According to DFT-r2SCAN, Co5IrTi4V2 (Cm) has a DOS within ~0.4 eV of EF of 0.610 states/eV per atom, a spin polarisation in the vicinity of the Fermi level of 72.17 %, a largest local spin magnetic moment μ_spin of 1.487 Bohr magnetons and an excess enthalpy over a mechanical mixture of Immm Ti6Co5Ir and Immm V6Co5Ir of 1.563 meV/atom.
According to r2SCAN+rVV10, L12-ordered Fe3Pt has a magnetization M of 2.34 μ_B/atom. Experimentally, it has a saturation moment per atom of 2.2 μB (Cu3Au (L1_2) type, ordered, extrapolated to 0 K, magnetization).
At the MACE-MPA-0 (machine-learned potential) level, the (100) facet of Li2O (P4_2/mnm) (10.7 Å slab) shows a surface energy per unit area of 0.86 J/m^2.
According to DFT-HSE06, a neutral Va_{Al} center (8-fold site) in Al2NiRu2 (I4mm) (25-site supercell) has a DOS within ~0.4 eV of EF of 0.699 states/eV per atom.
At the DFT-HSE06 level, a neutral W_{Mo} center in Mo2W5 (R-3m) (28-site supercell, μ_W at the W-rich limit) (remark: doubtful: it includes the strain energy of another functional's geometry) shows a formation energy of 0.01 eV.
At the DFT-HSE06 level, an Ir_{V} center in CaO6V2 (C2/m) (1 in every 6 substituted) (remark: doubtful) shows a computed largest gap near EF of 2.091 eV.
According to r2SCAN+D3(BJ), Ba3MgNbO9Ta (P3m1) has a computed largest gap near EF of 3.540 eV and a computed energy gap between occupied and unoccupied states of 3.540 eV.
At the DFT-PBEsol level, an Al_{Ni} center (site 5 of 5) in CoNi5 (Amm2) (1 in every 30 substituted) (remark: doubtful) shows a net spin magnetisation per cell of 27.52 Bohr magnetons.
According to PET-MAD-S 1.6 (machine-learned potential), a neutral S vacancy in HfAg3S4 (P-43m) (32-atom cell, from the pure elements) has a formation energy of 1.15 eV.
At the DFT-HSE06 level, the (110) facet of CuFe2Ni3 (P4/mmm) (7.0 Å slab) (remark: doubtful: the run may have ended in a false, metastable or unconverged electronic or spin state) shows a DOS within ~0.2 eV of EF of 0.238 states/eV per atom, a spin polarisation in the vicinity of the Fermi level of 0.60 % and a largest local spin magnetic moment μ_spin of 3.395 Bohr magnetons.
At the DFT-r2SCAN level, Rb2SnBr5Cl (I4mm) shows a computed band gap Eg of 1.80 eV.
According to DFT-PBEsol, a neutral Al vacancy in Ni5AlAs (P4/mmm) (28-atom cell) has a DOS within ~0.4 eV of EF of 0.975 states/eV per atom.
According to DFT-r2SCAN, the (0001) surface of VMo4 (R-3m) (13.4 Å film) has a DOS within ~0.2 eV of EF of 0.820 states/eV per atom.
According to DFT-r2SCAN, a Zn_{Ga} center in Al2GaP3 (P2_1) (1 in every 4 substituted) has a cell length a of 3.846 Å, a b-axis length of 6.364 Å, a cell length c of 10.20 Å, an average nearest-neighbor distance at the 4-coordinate dopant site of 2.361 Å and a volumetric strain based on volume per atom of -0.200 %.
At the DFT-PBEsol level, Cu3Mn2Ni3 (R32) shows a volume per atom of 11.6 A^3/atom.
According to rVV10, a neutral Br vacancy in Y2O2BrI (P4mm) (48-atom cell, from the pure elements) has a formation energy of 4.37 eV.
According to DFT-r2SCAN, Br6PbTh (P-31c) has a one-third of the trace of the high-frequency dielectric tensor of 3.951, a directionally averaged long-wavelength refractive index of 1.988 and a ne − no of 0.040.
According to DFT-r2SCAN, a Mn_{Cu} center in CoCuPtTi (Pmmm) (1 in every 8 substituted) has a DOS within ~0.4 eV of EF of 0.489 states/eV per atom, a spin polarisation in the vicinity of the Fermi level of -26.29 %, a net spin magnetisation per cell of 3.857 Bohr magnetons and a largest local spin magnetic moment μ_spin of 3.455 Bohr magnetons.
At the DFT-r2SCAN level, a neutral Va_{Ba} center (6-fold site) in Ba3O9SrTa2 (P6_3/m) (30-site supercell) shows a largest local spin magnetic moment μ_spin of 0.307 Bohr magnetons.
According to DFT-HSE06, a sheet of BiRhBr6 has an electron affinity χ of 4.42 eV.
At the DFT (LDA) level, a Ga_{Al} center in AlS3Y4 (Cmmm) (1 in every 4 substituted) (remark: doubtful: it includes the strain energy of another functional's geometry) shows a substitutional energy of -1.03 eV.
At the DFT-PBEsol level, AsLa2P (P4/mmm) shows a DOS within ~0.4 eV of EF of 0.177 states/eV per atom.
According to PET-OMat-S (machine-learned potential), Pt2Sc2Se7 (Fd-3m) has a heat of formation of -0.85 eV atom⁻¹.
According to PET-OMat-S (machine-learned potential), the (110) facet of FeMn4Ni4Pt (P4/m) (14.1 Å slab) has a surface energy per unit area of 1.90 J/m^2.